La4GaSe2S [P2/m] | r²SCAN+rVV10 | absorptive part of the interband relative permittivity at 0.5 eV: 22 | absorptive part of the interband relative permittivity at 0.75 eV: 23 | absorptive part of the interband relative permittivity at 1 eV: 21 | absorptive part of the interband relative permittivity at 1.25 eV: 16 | absorptive part of the interband relative permittivity at 1.5 eV: 11 | absorptive part of the interband relative permittivity at 2 eV: 6.0
Ca2TiMoO6 [P-1] | r²SCAN+U shifted to the HSE06 gap | RI at 589 nm (3° from the c axis): 0.85 | principal refractive index at 589 nm (20° from a): 2.60 | index of refraction at 589 nm along a principal axis tilted 21° from b: 2.65
TlAgO2 [R-3m] | r²SCAN | small-sphere absorption in water over the 400–700 nm range: 4.1 μm²/μm³ | small-sphere absorption in water over the 700–1350 nm range: 0.73 μm²/μm³
Pd2PtAu6 [C2/m] | r²SCAN | reflectance at a wavelength of 450 nm: 54 % | reflectance at a wavelength of 550 nm: 61 % | reflectance at a wavelength of 633 nm: 64 % | reflectance at a wavelength of 650 nm: 65 %
Sr4Ag2Mn3O8Se2 [I4/mmm] | r²SCAN | formation energy: -2.2 eV/atom
CoSnO3 [R-3] | r²SCAN+U | volume per atom: 11 Å3/atom
Ba2GdNpO6 [Fm-3m] | r²SCAN+U | main component Vzz of the EFG tensor at Ba: 0.31 ×10²¹ V/m² | EFG asymmetry parameter η at the Ba site: 0.00 | absolute value of eQV_zz/h at the barium nucleus: 1.79 MHz | highest nuclear quadrupole resonance frequency of barium: 0.893 MHz | main component Vzz of the EFG tensor at Gd: 2.11 ×10²¹ V/m² | EFG asymmetry parameter η at the Gd site: 0.00
Ba2ZrSe2S2 [I4/mmm] | r²SCAN+rVV10 | effective mass of electrons in the (001) plane: 0.20 m₀
Y2Ni3Al5 [Cmc2_1] | r²SCAN | unscreened plasma frequency: 3.39 eV | RMS Fermi velocity: 4.08 ×10⁵ m/s | resistivity–mean free path product (ρλ): 18.3 ×10⁻¹⁶ Ω m² | minimum plasma frequency: 1.59 eV | maximum plasma frequency: 4.90 eV | ρ0λ along the best axis: 9.14 ×10⁻¹⁶ Ω m²
Zr3Ti2Si3 [P6_3/mcm] | r²SCAN | average partial charge on zirconium by Bader partitioning: 1.17 e | average partial charge on titanium by Bader partitioning: 1.12 e | average partial charge on silicon by Bader partitioning: -1.92 e
Rb3Ca2MgCl9 [P-3m1] | r²SCAN+rVV10 | energy offset between the first and second valence bands: 0.00 eV
La3PdGa10 [Pmmm] | r²SCAN | average partial charge on lanthanum by Bader partitioning: 1.45 e | average partial charge on palladium by Bader partitioning: -0.95 e | average partial charge on gallium by Bader partitioning: -0.34 e
Ti5PdIn4 [P4/mmm] | r²SCAN | average partial charge on titanium by Bader partitioning: 0.96 e | average partial charge on palladium by Bader partitioning: -1.39 e | average partial charge on indium by Bader partitioning: -0.86 e
Y2MnAg [P4/mmm] | r²SCAN | avg. Bader vol. (Y): 18.0 Å3 | avg. Bader vol. (Mn): 28.8 Å3 | avg. Bader vol. (Ag): 30.4 Å3
ScTi2Pt9 [P4/mmm] | r²SCAN | dip position in the reflection spectrum: 440 nm | R_min at the reflectivity dip: 61 %
AgN2HO6 [C2/c] | r²SCAN+rVV10 | formation energy: -0.4 eV/atom
Y2Fe2Sn2C [C2/m] | r²SCAN | N(EF) with SOC: 0.33 per eV per atom
Ti4V2C3As3 [C2/c] | r²SCAN | density of states at the Fermi level: 0.51 per eV per atom
Pt6Ga8Al [R-3] | r²SCAN | bulk modulus K: 154 GPa
ZrNbGe [I4/mmm] | r²SCAN | absolute value of eQV_zz/h at the niobium nucleus: 12.9 MHz | highest nuclear quadrupole resonance frequency of niobium: 1.99 MHz | main component Vzz of the EFG tensor at Ge: -1.75 ×10²¹ V/m² | EFG asymmetry parameter η at the Ge site: 0.00 | absolute value of eQV_zz/h at the germanium nucleus: 8.27 MHz | highest nuclear quadrupole resonance frequency of germanium: 1.38 MHz
KPaPd2Sb2 [P-3m1] | r²SCAN shifted to the HSE06 gap with spin–orbit coupling | zero-frequency electronic refractive index: 4.44 | electronic contribution to the dielectric constant: 19.7 | refractive index at 589 nm: 3.14 | Δn(λ → ∞): 1.302 | birefringence Δn at 589 nm: 0.459 | direct absorption onset at α = 1 μm⁻¹: 0.73 eV
ZrV4W [F-43m] | r²SCAN (remark: metallic, and in good metals electrons carry most of the heat) | carrier thermal conductivity LσT at 300 K calculated with PBEsol: 6.4 W/m-K | bulk-to-shear modulus ratio: 6.90 | longitudinal sound velocity: 5.12 km s⁻¹ | transverse sound velocity: 1.78 km s⁻¹ | Debye-averaged speed of sound: 2.03 km s⁻¹ | θD: 244 K | glass limit of κ_lat: 0.79 W/m-K
Cs2TiSe2S [P-1] | HSE06 | calculated E_gap: 2.2 eV
Er2Ni2In [P4/mbm] | r²SCAN (remark: 4f levels left out) | calculated E_gap: 0.0 eV
SrYAuSi3 [Fmmm] | r²SCAN | avg. Bader vol. (Sr): 17.9 Å3 | avg. Bader vol. (Y): 16.9 Å3 | avg. Bader vol. (Au): 29.0 Å3 | avg. Bader vol. (Si): 21.9 Å3
TiIrPdAl [I-4m2] | r²SCAN | NN Ir–Al separation: 2.69 angstrom | NN Ti–Ir separation: 2.69 angstrom | NN Ti–Pd separation: 2.69 angstrom
KGaZrCl6 [P4_2nm] | r²SCAN+rVV10 | volume per atom: 31 Å3/atom
SrZnSb [C2/m] | r²SCAN+rVV10 | C11: 106 GPa | C12: 27.9 GPa | C13: 18.4 GPa | C22: 69.7 GPa | C23: 26.0 GPa | C33: 70.4 GPa
Ba5In6 [P-6m2] | r²SCAN | bulk modulus K: 27 GPa
Na2Cr2TiTe6 [C2/m] | r²SCAN+rVV10 | unscreened plasma frequency: 0.54 eV | RMS Fermi velocity: 1.93 ×10⁵ m/s | resistivity–mean free path product (ρλ): 444 ×10⁻¹⁶ Ω m² | minimum plasma frequency: 0.08 eV | maximum plasma frequency: 0.67 eV | ρ0λ along the best axis: 300 ×10⁻¹⁶ Ω m²
Li2CeTeO6 [R-3] | r²SCAN | hole effective mass mh* in the (001) plane: 3.3 m₀ | mh* (∥ c): 1.4 m₀
Ba5Re3O15(NO3) [P6_3cm] | r²SCAN | energy offset between the first and second valence bands: 0.00 eV